Simulation summary

## C16H24MgN2O8 (P-1)
r2SCAN+rVV10 results
average electron effective mass: 16.00 m₀

## HgTi2I6 (C2/m)
r2SCAN+U+rVV10 results
average electron effective mass: 4.70 m₀

## Gd3(BO3)S3 (P-1)
r2SCAN results
average electron effective mass: 0.77 m₀

## AgAlMo2O8 (C2/c)
r2SCAN results
average electron effective mass: 3.60 m₀

## RbCdBr2F (P21/m)
r2SCAN+rVV10 results
average electron effective mass: 0.40 m₀

## S8O (Pca21)
r2SCAN+rVV10 results
average electron effective mass: 1.80 m₀

## Bi9Si6O26 (P1)
r2SCAN results
average electron effective mass: 5.80 m₀

## Ba(VO)2(HSeO3)2(SeO3)2 (P21/c)
r2SCAN+U results
average electron effective mass: 7.50 m₀

## HoBr3 (C2/m)
r2SCAN+rVV10 results
average electron effective mass: 0.99 m₀

## K2(NO2)(NO3) (P1)
r2SCAN results
average electron effective mass: 7.10 m₀

## Li6HgI8 (Fm-3m)
r2SCAN+rVV10 results
average electron effective mass: 0.31 m₀

## Na2PmYF8 (I-4m2)
r2SCAN results
average electron effective mass: 0.68 m₀